r2SCAN+rVV10 gives Rb4InSbBr12 (P4/mmm) a volume per atom of 33.0 Å3/atom.
r²SCAN gives Zr2GeSiS2 (P-4m2) a volume per atom of 17.4 Å3/atom.
r²SCAN gives Ni3InAs (Pmmn) a volume per atom of 13.7 Å3/atom.
r²SCAN predicts that HfCu4Zn (F-43m) has a volume per atom of 13.4 Å3/atom.